DFT results

Task: estimate the DFT-r2SCAN result for YPaN2Se (I4mm, no. 107).
Answer: ΔE(VB1–VB2) 0.00 eV

Task: estimate the DFT-r2SCAN result for InCl5 (P2/m, no. 10).
Answer: non-SOC r2SCAN band gap 2.29 eV

Task: estimate the DFT-r2SCAN result for MgPt3In5 (C2/c, no. 15).
Answer: N(EF) 0.42 per eV per atom

Q: What does DFT-r2SCAN give for Sr6CaSn3N2 (Cmmm, no. 65)?
A: The n(Sn 5s) per atom summed over filled states is 1.7, the centroid of the occupied Sn 5s PDOS (EF = 0) is -6.79 eV, the n(Sn 5p) per atom summed over filled states is 3.8, the centroid of the occupied Sn 5p PDOS (EF = 0) is -1.42 eV, the n(N 2p) per atom summed over filled states is 4.9 and the centroid of the occupied N 2p PDOS (EF = 0) is -1.53 eV.

Task: estimate the DFT-r2SCAN result for BiNbO4 (Cmc21, no. 36).
Answer: modulus of the niobium nuclear quadrupole coupling e²Qq/h 34.5 MHz and highest Nb NQR frequency 5.68 MHz

Q: What does DFT-r2SCAN give for K6H3ClF2 (C2/m, no. 12)?
A: The density of states effective mass for electrons is 0.58 m0, the CB effective density of states at 300 K is 1.1e+19 per cm³, the E_CB2 − E_CB1 is 0.83 eV, the hole effective mass mp* is 9.5 m0, the hole density-of-states effective mass is 17 m0 and the effective density of states in the valence band at 300 K is 1.7e+21 per cm³.

Q: What does DFT-r2SCAN give for Sr2CaPt4In3 (P-4m2, no. 115)?
A: The ε2^inter(0.5 eV) is 83, the ε2^inter(0.75 eV) is 45, the ε2^inter(1 eV) is 23, the ε2^inter(1.25 eV) is 21, the ε2^inter(1.5 eV) is 16 and the ε2^inter(2 eV) is 11.

Task: estimate the DFT-r2SCAN result for SrIr3Si7 (R-3c).
Answer: C_abs/V of a small sphere in water (400–700 nm) 6.9 μm²/μm³ and C_abs/V of a small sphere in water (700–1350 nm) 4.0 μm²/μm³

Q: What does DFT-HSE06 give for CaAsO3 (P-1, no. 2)?
A: The calculated Eg is 5.36 eV.

Task: estimate the DFT-r2SCAN result for V2MnCoIr2Ga2 (P-4m2, no. 115).
Answer: real relative permittivity (n² − k²) at 633 nm 10 and ε2 at 633 nm 18

Q: What does DFT-HSE06 give for YAg3Sc2Te6 (C2/m, no. 12)?
A: The calculated Eg is 1.18 eV.

Task: estimate the r2SCAN+U+rVV10 result for Ni(OH)2 (P-3m1, no. 164).
Answer: Vzz at the Ni nucleus 0.67 ×10²¹ V/m², nickel electric field gradient (EFG) asymmetry parameter 0.00, modulus of the nickel nuclear quadrupole coupling e²Qq/h 2.61 MHz, highest Ni NQR frequency 1.30 MHz, Vzz at the O nucleus 11.5 ×10²¹ V/m² and oxygen electric field gradient (EFG) asymmetry parameter 0.00